First-principles data

1. Ti6TaRh5 (Immm), (001) surface: r²SCAN surface energy 2.0 J/m²
2. Ca3N2 (Ia-3), (111) surface: r²SCAN surface energy 0.8 J/m²
3. Ba3Cu4As4 (Immm), (211)-oriented surface: r²SCAN surface energy 0.5 J/m²
4. SrAs2O6 (P-31m), (2-1-12) surface: r²SCAN surface energy 0.8 J/m²
5. massicot (PbO), (100)-oriented surface: r2SCAN+rVV10 surface energy 0.2 J/m²
6. Ta4SiB (P4/mcc), (001)-oriented surface: r²SCAN surface energy 2.9 J/m²
7. Y2MnFeO6 (P21/c), (111) surface: r²SCAN surface energy 1.2 J/m²
8. Ni3Sn7 (Im-3m), (110)-oriented surface, no spin: r²SCAN surface energy 0.4 J/m²
9. Fe5Co (P4/mmm), (203)-oriented surface: r²SCAN surface energy 2.7 J/m²
10. Cu2AlBSe4 (I-4), (102)-oriented surface: r2SCAN+rVV10 surface energy 0.6 J/m²
11. HgZn2Te3 (Imm2), (010)-oriented surface: r²SCAN surface energy 0.2 J/m²
12. CoNi4Be (P4/mmm), (101)-oriented surface: r²SCAN surface energy 2.6 J/m²
13. ZrW7 (P4/mmm), (100)-oriented surface: r²SCAN surface energy 3.1 J/m²
14. Sc2Co3Si5 (Ibam), (021)-oriented surface: r²SCAN surface energy 1.8 J/m²
15. Ca2ZnSi3 (Fmmm), (111)-oriented surface: r²SCAN surface energy 0.8 J/m²
16. BaFe2Al9 (P6/mmm), (10-10) surface: r²SCAN surface energy 1.3 J/m²
17. PbB4O7 (Pmn21), (100)-oriented surface: r²SCAN surface energy 0.9 J/m²
18. TiGaAl2 (I4/mmm), (112)-oriented surface: r²SCAN surface energy 1.6 J/m²
19. filled skutterudite CaOs4Sb12 (Im-3), (301)-oriented surface: r²SCAN surface energy 1.0 J/m²
20. Ir2InB2 (Cmmm), (061)-oriented surface: r²SCAN (remark: perhaps lowered by a distortion) surface energy 0.0 J/m²
21. FeCoB2 (Pmc21), (112)-oriented surface: r²SCAN surface energy 2.4 J/m²
22. ordered Hf1.5Zr0.5N (C2/m), (20-1)-oriented surface: r²SCAN surface energy 2.2 J/m²
23. Rb2TeSe4 (C2/m), (100)-oriented surface: r2SCAN+rVV10 surface energy 0.3 J/m²
24. A15 Mo3Ir, (310)-oriented surface: PBEsol surface energy 3.2 J/m²